Calculated properties

## K$_2$PtSe$_2$ (Immm), 300 K
r²SCAN+rVV10 results
single-grain lattice thermal conductivity κ$_l$ (a axis, 100 nm grain): 4.5 W m-1 K-1
b-axis lattice thermal conductivity of a single 100 nm grain: 1.1 W m-1 K-1
κ$_L$ along c in a single 100 nm grain: 1.1 W m-1 K-1

## CuCd$_2$InS$_4$ (I-42m), negative charge carriers (e⁻)
r²SCAN + spin-orbit coupling results
remark: The undoped crystal's own electrons and holes change the coefficient by 10 μV/K or more up to 10¹⁸ per cm³ at 900 K, and the second set's often at heavier doping and lower temperature too. Those values hang on the gap, and on giving electrons and holes the same relaxation time. r2SCAN usually makes a gap too narrow. HSE06 gives these bands a gap of 1.47 eV
S at carrier concentration 1e+18 cm⁻³ and T = 300 K: -224 uV/K
S at carrier concentration 1e+19 cm⁻³ and T = 300 K: -80 uV/K
S at carrier concentration 1e+20 cm⁻³ and T = 300 K: -25 uV/K